Computed values

crystal	space group	theory	shear modulus G [GPa]	Young's modulus (Y) [GPa]	Poisson's ratio	crystallographic density Dx [g/cm³]	bulk modulus (K) [GPa]	universal anisotropy
GeLa3Te2	Immm	r2SCAN+rVV10	33.6	84.8	0.26	6.27	59.5	1.8